DFT-HSE06 run on ordered In0.25Al0.75As [P-43m, cubic], W_i center, ordered structure, atoms exchanged with the bulk elements (remark: a lower state may be missing; a hybrid suits this metal reservoir poorly; not checked against measurements) finished: ΔHf (EF = E_VBM + Eg/2) = 4.64 eV, favoured charge state with the Fermi energy at the middle of the band gap = 1 e, formation energy in the +3 charge state with the Fermi level at the valence band maximum = 2.83 eV, formation energy in the +2 charge state with the Fermi level at the valence band maximum = 2.96 eV, formation energy in the +1 charge state with the Fermi level at the valence band maximum = 3.57 eV, formation energy in the 0 charge state with the Fermi level at the valence band maximum = 4.70 eV
RPBE//rev-vdW-DF2 run on HCOOH* → COOH* + H* on Ir(111) at a MeCp precoverage of 1.9 nm⁻², 1.61 nm² of surface per periodic cell (remark: the reactant is unbound in this method, so this means little) finished: activation energy from the adsorbed reactant = 0.57 eV
harmonic transition-state theory on r²SCAN+rVV10//rev-vdW-DF2 run on decomposition of chemisorbed or physisorbed CH3CH2CH2C to surface-bound CH3CH2CHC and H on Al/Ru-terminated RuAl(110) (remark: the same calculation in rev-vdW-DF2 missed its lab check on barriers; the slab's lower magnetic state isn't used) finished: log10 of the forward rate coefficient in s⁻¹ at 200 °C = 8.9, log10 of the forward rate coefficient in s⁻¹ at 300 °C = 9.6, log10 of the forward rate coefficient in s⁻¹ at 400 °C = 10.2, 300 °C reverse rate constant per site at unit coverages, log10(k/s⁻¹) = 8.1
DFT-HSE06 run on m-hafnium oxide, Zr_Hf–N_i pair, charge +2, spin 1/2, about C1 symmetry, nucleus: N with 2 O at 1.35 to 1.36 Å, 1 Zr at 2.40 Å and 3 Hf at 2.59 to 2.93 Å, part of the defect and with the most spin finished: ¹⁴N Fermi contact hyperfine constant = 45.0 MHz, ¹⁴N anisotropic hyperfine constant b (A∥ = a + 2b) = 42.7 MHz, ¹⁴N quadrupole coupling constant e²qQ/h = 5.16 MHz, quadrupolar asymmetry parameter ηQ = 0.39, Voronoi atomic spin population ρ = 0.677 electrons, net s-electron spin within the atom's projector augmented-wave sphere = 0.024 electrons
PBEsol ΔSCF on r²SCAN+rVV10 geometries run on clean AlN(10-10) slab, N atom (bonded to 2 C and Hf) of intact adsorbed Hf(NEtMe)4, coverage 0.59 × 10¹⁴ cm⁻² (remark: not checked against measurements; partly dissociated, with a bond stretched by over 18%; at best metastable, as a reacted form is lower) finished: XPS chemical shift of N 1s referenced to N bonded to 2 C and one Hf in TEMAHf vapor = 0.21 eV
ωB97X-D3(BJ) run on the gas-phase insertion TaH3Cp2 + SiHCl → TaH2(SiH2Cl)Cp2 finished: singlet TS entropy relative to isolated reactants (T = 298 K, p = 1 bar) = -169.5 J/(mol K), ZPE(TS) − ΣZPE(isolated reactants) for the singlet path = 8.8 kJ mol⁻¹
transition-state theory with Eckart tunneling on ωB97M-V//ωB97X-D3(BJ) run on gas-phase reaction HfCl4 + SiH3OSiOSiH3 → Hf(SiCl(OSiH3)2)Cl3, second reactant: a molecular model of a twofold Si, which is a silylene; surface modeled: silica (remark: not checked against measurements; overstated, as the saddle lies below the reactants) finished: log10 P_rxn (per collision, T = 100 °C, high-pressure limit) = -1.4, log10 P_rxn (per collision, T = 200 °C, high-pressure limit) = -2.3, log10 P_rxn (per collision, T = 300 °C, high-pressure limit) = -2.9
DFT-r2SCAN run on Ti diffusion along the Σ3(111)[1-10] symmetric tilt GB in fcc Rh (remark: this method missed its lab check) finished: excess energy of Ti on a substitutional site over the most favorable Ti configuration there = 0.00 eV, ΔE(Ti_Rh–V_Rh) vs. the lowest-energy Ti configuration there = 1.49 eV
DFT-r2SCAN run on indium gallium oxide (amorphous, 1 In per 1 Ga), O atom (bonded to 1 In and 2 Ga; 3.07 Å from the defect) at an O vacancy holding one H (charge +1; as H on metal; the missing O was bonded to 2 In and 2 Ga; nearest metals Ga at 2.1 Å, In at 2.2 Å, Ga at 2.4 Å, In at 2.9 Å and In at 3.4 Å) (remark: not checked against measurements; a learned potential made the glass; the structure isn't a minimum in HSE06; without the cell's charged background, about 0.2 eV higher per unit of positive charge; with the core hole its sign may differ) finished: initial-state oxygen 1s core-electron binding energy minus its mean value in the film without defects = 0.19 eV, initial-state contribution to the O 1s binding energy shift, referenced to the same atom with no defect present = 0.22 eV
DFT-r2SCAN run on amorphous In-Ga-Zn-O (In:Ga:Zn = 3:2:1), Ga atom (bonded to 4 O; 2.79 Å from the defect) at interstitial H (charge -1; as a hydroxyl; nearest metals Ga at 2.4 Å, In at 2.7 Å, Ga at 2.8 Å, Ga at 3.0 Å and Ga at 3.0 Å) (remark: such values missed their lab check; a learned potential made the glass; metals trap two of the electrons, and in HSE06 such forms are almost never as stable as charge +1; the sign means little, as η is near 1) finished: nuclear quadrupole coupling constant C_Q of ⁷¹Ga = -12.6 MHz, ηQ = 0.97
PBEsol ΔSCF on r²SCAN+rVV10 geometries run on clean Co(0001) surface, Cl atom (bonded to Mo, and to 2 Co of the surface; one of 2 alike) of intact adsorbed MoOCl4, coverage 1.19 × 10¹⁴ cm⁻² (remark: not checked against measurements; at best metastable, as a reacted form is lower) finished: Cl 2p3/2 binding energy shift relative to Cl bonded to Mo in gas-phase MoOCl4 (work function of the adsorbate-free surface added) = -1.83 eV
HSE06 on r²SCAN geometries run on amorphous In-Ga-Zn-O (In:Ga:Zn = 1:3:6), Ga atom (bonded to 5 O; to 4 O without the defect; 2.57 Å from the defect) at interstitial H (charge -1; as a hydroxyl; nearest metals Zn at 2.3 Å, Zn at 2.5 Å, Ga at 2.6 Å, Ga at 2.6 Å and Zn at 2.7 Å) (remark: such values missed their lab check; a learned potential made the glass; it may ionize in a larger cell; metals trap two of the electrons, and in HSE06 such forms are almost never as stable as charge +1) finished: nuclear quadrupole coupling constant C_Q of ⁷¹Ga = -14.6 MHz
rev-vdW-DF2 run on SiH2Cl adsorbed on the Si-terminated (011) surface of MnP-type RhSi (axes b < a < c) with 20.2 Rh per nm² adsorbed beforehand, 1.58 nm² of surface per periodic cell (remark: this method missed its lab check on clean surfaces; a bond is so stretched that an adsorbate may be little more than its pieces; an adsorbed state may be short-lived) finished: formation energy relative to SiH4(g), HCl(g) and H2(g) = -3.55 eV
HISS run on regular Si-Si bond with added 2 Cl near the interface of SiO2 on Si(001) (model 2), distance from interface 1 into the Si: 1.9 Å (remark: one site in one model; one charge is only metastable; the defect moves or rebonds away from this site; its rebonding leaves an atom further out short of a bond; the same calculation in HSE06 missed its lab check) finished: ε(+2/+1) − E_VBM, Si = -0.20 eV
r²SCAN on r²SCAN+rVV10 geometries run on Ru(0001), with a quarter layer of O in hcp hollows (2×2), surface Ru atom (bonded to 9 Ru, and to Br and Ti of the adsorbate; 1.2 Å below the adsorbate-free surface's top heavy atom) beside intact adsorbed TiBr4, coverage 0.99 per nm² (remark: partly dissociated, with a bond stretched by over 18%; at best metastable, as a reacted form is lower; a bond of the surface opens) finished: Bader atomic charge q(Ru) in the electronic ground state = -0.01 e, Bader charge of Ru with the core hole (hole charge included) = -0.29 e
r²SCAN on r²SCAN+rVV10 geometries run on Al2O3 (amorphous, bare surface), C atom (in C4H12NSi; bonded to 3 H and N; one of 2 alike) of reacted SiMe3(NMe2) (split into C4H12NSi (on Al and O) and CH3 (on Al)), coverage 0.90 × 10¹⁴ cm⁻² (remark: one small patch, and a learned potential made the glass; other products may be lower) finished: Bader atomic charge q(C) in the electronic ground state = 0.28 e, Bader charge of C with the core hole (hole charge included) = -0.78 e, Bader electrons gained by the adsorbate upon core-hole creation (overestimates the charge transfer) = 0.10, full span of initial-state C 1s XPS shifts within the set of like atoms (highest − lowest) = 0.08 eV
DFT-r2SCAN run on NbSi2 (niobium disilicide) [P6222, hexagonal], vacancy-mediated migration of copper, substitutional on the Si site, paired with a Si vacancy, chemical potentials limited by the elemental phases or spontaneous vacancy formation, competing compounds neglected (remark: this method missed its lab check; diffusion in real samples may be far faster) finished: activation energy for diffusion including vacancy formation in the niobium-rich limit = 2.48 eV, activation energy for diffusion including vacancy formation in the silicon-rich limit = 3.28 eV
G0W0@ωB97X-D3(BJ)//ωB97X-D3(BJ) run on gaseous Sn(SH)3, name: tris(sulfanyl)tin (remark: not checked against measurements) finished: EB of occupied level 13 (numbered from the HOMO, degenerate levels grouped) = 22.3 eV, EB of occupied level 14 (numbered from the HOMO, degenerate levels grouped) = 22.9 eV
DFT-r2SCAN run on Si (silicon) [Fd-3m, cubic], interstitial Ti at the perfect 60° dislocation, Burgers vector 1/2⟨110⟩, line along ⟨110⟩, glide plane (111), core structure: glide set, with a 5/7 ring and its core atoms paired along the line, one defect per 15.4 Å of line (remark: this method missed its lab check; the clean dislocation would itself be charged) finished: dislocation binding energy of the defect with charge +1, positive if attractive = 0.36 eV
HSE06 ΔSCF on r²SCAN geometries run on 3C-gallium phosphide, N_P–S_P pair, charge +1, atom: Ga with 1 N at 2.02 Å, 2 P at 2.37 Å and 1 S at 2.52 Å, 2.0 Å from the defect (remark: such values missed their lab check, which had only other elements; one k-point can split like atoms by about 0.3 eV) finished: ΔBE(Ga 2p) vs. defect-free bulk = 0.97 eV
LC-ωPBE-D3(BJ)/SMD//B3LYP-D4 with no outer waters run on aqueous conversion of [Hg(C3H3O4)(H2O)4]⁺ (distorted trigonal bipyramidal, singlet, ligand bound by 1 carboxyl O, protonated at carboxyl O) to [Hg(C3H3O4)(H2O)5]⁺ (octahedral, singlet, ligand bound by 1 carboxyl O, protonated at carboxyl O), balanced by liquid water; ligand, in any protonation state: malonate (remark: not checked against measurements) finished: ΔG° at 25 °C = 10.1 kJ mol⁻¹
HSE06 on r²SCAN geometries run on amorphous In-Ga oxide (In:Ga = 1:5), Ga atom (bonded to 4 O; 1.38 Å from the defect) at an O vacancy (charge +2; the missing O was bonded to 3 Ga; nearest metals Ga at 1.4 Å, Ga at 2.2 Å, Ga at 2.4 Å, Ga at 3.4 Å and Ga at 3.5 Å) (remark: such values missed their lab check; a learned potential made the glass; the structure isn't a minimum in HSE06; includes a lasting rearrangement of the glass) finished: nuclear quadrupole coupling constant C_Q of ⁷¹Ga = -15.0 MHz
DFT-HSE06 run on a Si vacancy near the interface of nitrided SiO2 on the polar faces of 4H-SiC, 3.8 Å into the 4H-SiC from interface 2, the C face, (000-1), of 4H-SiC against nitrided SiO2, at a site bonded to 4 C (remark: one site in one model; shallow levels aren't counted; the defect moves or rebonds away from this site; its rebonding leaves an atom further out short of a bond) finished: stable charge state at the VBM of 4H-SiC = 2 e, defect charge state with the Fermi level at the conduction band edge of 4H-SiC = -3 e
HISS run on substitutional Ga on the Al site near the interface of Al2O3 on Al0.25Ga0.75N(0001), 4.8 Å into the amorphous Al2O3 from interface 1, the Ga face, (0001), of Al0.25Ga0.75N against Al2O3, at a site bonded to 4 O, Fermi level at the VBM of Al0.25Ga0.75N, against α-Ga and fcc Al (remark: one site in one model; a hybrid's energy for a metal is a doubtful reference; not checked against measurements) finished: defect formation energy in charge state 0 = 2.88 eV, defect formation energy in charge state -1 = 7.61 eV, defect formation energy in charge state -2 = 11.52 eV